Computed values

Bi6 Mn1 Te10 in R-3m, 300 K by r2SCAN+rVV10 → frequency below which heat is carried (50%) 31 cm-1, frequency below which heat is carried (90%) 83 cm-1
Ta$_{4}$AlC$_{3}$ MAX phase by DFT-r2SCAN → mean linear thermal expansion at 300 K 5.6 ppm/K, mean linear thermal expansion from 300 to 1000 K 6.5 ppm/K, fully quasi harmonic thermal expansion at 300 K 5.8 ppm/K, mean Gruneisen parameter at 300 K 1.61, thermal pressure at 300 K 4.1 MPa/K, zero point swelling 0.46 % of volume [experiment: linear thermal expansion coefficient = 8.2 10⁻⁶/K (413 MAX phase, polycrystal, dilatometry)]